Compound & Symmetry & Theory & n(Sn 5p) per atom summed over filled states & tin 5p band centre (filled states only, Fermi level at zero) [eV] \\
\hline
Y2Ir2Sn & C2/c & DFT-r2SCAN & 2.9 & -3.41 \\